DFT results

Q: What does PBEsol at r2SCAN's lattice give for interstitial C in β-Ga2O3 in C2/m (charge +2, C1 symmetry, local vibrational mode: the highest of 3, mainly a stretch of O-C) (remark: its lab check passed, but had no case like this)?
A: The harmonic frequency is 1461 cm^-1.